DFT-r2SCAN predicts that Nb substituting for Ge (NbGe) in zinc-blende Ge₀.₅Si₀.₅ (ordered approximant, q = -1 defect with 2 unpaired e⁻) has an isotropic on-site force constant of Nb of 14.0 eV/Å².